DFT results

MGGAC run on GaInSe3 (Cc, #9) finished: hole mass (harmonic mean over directions) = 0.528 m_e
N12 run on Cl3F3Fr2GaNa (Fmm2, #42) (remark: doubtful: it includes the strain energy of another functional's geometry) finished: energy of mixing from Fr2NaGaF6 and Fr2NaGaCl6 in the Fm-3m structure = 44.10 meV/atom